Computed values

Compound  Space group  System  Theory  Remark  Result
o-HfO2  Pca21, no. 29  complex of Si substituting for Hf and Y substituting for Hf, charge 0, spin 1/2, about C1 symmetry, nucleus: O with 2 Hf at 1.99 to 2.05 Å and 1 O at 2.19 Å, with the most spin  r2SCAN on HSE06 geometries  a lower, rearranged state exists; the electron may be partly the host's own; in a test radical the isotropic part was over 25% off the all-electron value  isotropic ¹⁷O hyperfine constant A_iso -76.5 MHz; electron–nuclear dipolar coupling constant T for ¹⁷O (A∥ = A_iso + 2T) -90.9 MHz
theta-Al2O3  -  complex of Hf substituting for Al and an Al vacancy, charge -1, spin 1/2, on the Al site with 4 O at a mean 1.77 Å and the Al site with 6 O at a mean 1.93 Å, about Cs symmetry, nucleus: O with 2 Al at 1.89 to 1.90 Å, with the most spin  PBEsol on HSE06 geometries  -  isotropic ¹⁷O hyperfine constant A_iso -28.7 MHz; electron–nuclear dipolar coupling constant T for ¹⁷O (A∥ = A_iso + 2T) -107 MHz; ¹⁷O quadrupolar coupling constant C_Q -11.9 MHz; Voronoi atomic spin population ρ 0.728 electrons